Calculated properties

According to HSE06, the point defect Os_Ga in ZB gallium arsenide (charge 0, spin 1/2, about C3v symmetry, nucleus: As with 1 Os at 2.40 Å and 3 Ga at 2.46 Å, 2.4 Å from the atom with the most spin) (remark: sensitive to the k-mesh; the isotropic part lacks core polarization; in a test radical the isotropic part was over 25% off the all-electron value) has a ⁷⁵As hyperfine principal component A_1 (ordered by increasing magnitude) of 109 MHz, a ⁷⁵As principal hyperfine coupling constant of intermediate magnitude of 109 MHz and a ⁷⁵As principal hyperfine coupling constant of largest magnitude of 168 MHz.